Computed values

hybrid DFT (HSE06) predicts that GeSi₃C₃Sn (Cm) has a calculated minimum direct band gap of 0.659 eV.
BLYP gives ScBN₂ (001) (C2/m) (film thickness 9.9 Å) (remark: doubtful: it includes the strain energy of another functional's geometry) a surface energy per unit area of 0.35 J/m^2.
DFT (PBEsol) predicts that a neutral In interstitial in Mg5In (P-62m) (36-atom cell) has an electronic density of states near the Fermi level (within about 0.4 eV) of 0.393 states/eV per atom.
DFT (PBEsol) gives a (101) film of PtPd (about 14 Å thick ({111} on the underlying cubic axes), with Co for the outermost Pt) an electronic density of states near the Fermi level (within about 0.2 eV) of 1.538 states/eV per atom, a spin polarisation in the vicinity of the Fermi level of -36.38 % and a max. atomic spin moment ms of 2.129 μ_B.
DFT (PBE) gives CsCl-type AlCo a ħω_p (directional average) of 3.953 eV and a directionally averaged resistivity–mean free path product of 17.26 10⁻¹⁶ Ω m².
revPBE predicts that the point defect C_N (next to 6 Al) in ordered Al₀.₇₅In₀.₂₅N (Pm3̄m) (C doping level: 12.5%) (remark: doubtful: the moment doesn't fit the electron count, so bands are partly filled on this k-mesh) has a net spin magnetization integrated over the cell of 0.727 μ_B and a max. atomic spin moment ms of 0.083 μ_B.
DFT (PBEsol) predicts that In substituting for Zn in ScZnAlO4 (R3m) (under -3% of biaxial strain in the (0001) plane (on the ordered crystal's own axes), 1 in 4) has a unit-cell edge length a of 3.118 Å, a cell parameter along the c axis of 26.47 Å, a ⟨d⟩ from the doped site to its 4 NNs of 2.105 Å and a relative change in volume per atom of 2.344 %.
SevenNet-0+D3(BJ) (machine-learned potential) gives the point defect P_Se (site 4 of 4) in Mo₄S₃Se₄Te (Pm) (substituted fraction x = 1/8) a substitutional energy of 0.62 eV.
DFT (PBEsol) gives Hf₂NiFeO₆ (R3) a max. atomic spin moment ms of 3.657 μ_B.
DFT (PBE) predicts that BiAlNiPd (100) (Pmn2₁) (film thickness 8.3 Å) has a mean nearest-neighbor separation of 2.525 Å, a slab thickness between the outermost nuclei of 6.617 Å and a minimum atomic pair distance r_min of 2.425 Å.
DFT (r2SCAN) predicts that tetragonal HfO₂ (100) (film thickness 9.0 Å) has a surface energy per unit area of 1.72 J/m^2.
DFT (PBE) gives a neutral Zr vacancy in HfZrO4 (Cmmm) (24-atom cell, from the pure elements) a ΔEf of 16.56 eV.
DFT (PBEsol) predicts that AlF₃ (Pm3̄m) (remark: doubtful) has a reciprocal of the direction-averaged inverse hole effective mass of 2.220 mₑ.
rigid-ion Morse (force field) predicts that ordered Sn₀.₅Ge₀.₅O₂ (100) (Cmmm) (film thickness 16.3 Å) has a surface energy per unit area of 2.12 J/m^2.
DFT (LDA) predicts that the neutral point defect Al_S in ordered AlSe₀.₇₅S₀.₂₅ (Cm) (32-atom supercell, referenced to the pure elements) (remark: doubtful: it includes the strain energy of another functional's geometry) has a ΔEf of 4.46 eV.
DFT (PBE) predicts that ordered Sc₀.₅Ga₀.₅N (112̄0) (P3m1) (film thickness 5.1 Å) has a conduction band minimum below the vacuum level of 2.93 eV.